compound	case	functional	remark	result
α-cristobalite SiO2(101) at a hydroxyl coverage of 4.9 nm⁻² (one OH per silanol Si)	reaction O-SiH2(NEt2)* + NH2 → O-SiH2(NEtCHMe)* + NH3 (hydrogen abstraction by a radical; following O-H* + SiH2(NEt2)2 → O-SiH2(NEt2)* + HNEt2; the grafted Si is bonded to one O of the surface), 1.63 nm² supercell	rev-vdW-DF2//r2SCAN+rVV10	not checked against measurements	reactant Ead (negative for exothermic adsorption) -0.38 eV
Si(100)-(2×1), with one NH2 and one H on each dimer, and every NH2 on the same side of the row	etch step (*Si)2(*SiH)Si(NH2) + HF(g) → (*Si)(*SiH)SiF(NH2) + *SiH (HF breaking the Si-Si back bond), 1.18 nm² cell	RPBE//r2SCAN+rVV10	not checked against measurements	initial-state adsorption energy Ead (negative for binding) -0.50 eV; energy of the product state with respect to the non-interacting reactants -0.18 eV; reaction energy ΔE at the best site identified (product minus isolated reactants) -0.33 eV
β-Si3N4(0001) with respective NH2 and NH surface densities of 6.0 and 6.0 nm⁻²	reaction Ga-N-H* + Ti(NMe2)4 → Ga-N-Ti(NMe2)3* + HNMe2 (next cycle's ligand exchange; following N-H* + GaMe3 → N-GaMe2* + CH4 and then N-GaMe2* + NH3 → N-GaMe(NH2)* + CH4 and then N-GaMe(NH2)* + NH3 → N-Ga(NH2)2* + CH4; the grafted Ga is bonded to one N and one NH2 of the surface), 1.50 nm² supercell	RPBE//r2SCAN+rVV10	not checked against measurements	reactant Ead (negative for exothermic adsorption) 0.94 eV; reaction energy after byproduct desorption, relative to the separated reactants 0.47 eV; overall reaction energy at the most favourable site found (isolated reactants → isolated products) 0.29 eV; energy of reaction with all products still adsorbed, relative to the isolated reactants 1.07 eV; desorption energy of the gas-phase product -0.60 eV
Ge(111), with one H on each top Ge atom	etch step (*Ge)2GeI2 + HI(g) → (*Ge)GeI3 + *GeH (HI breaking the Ge-Ge back bond; once the site has reacted with 1 HI), 1.25 nm² cell	RPBE//r2SCAN+rVV10	not checked against measurements	binding energy of the reactant on the surface before reaction (negative if bound) 0.06 eV; reaction energy ΔEr from the isolated reactants to the product 0.07 eV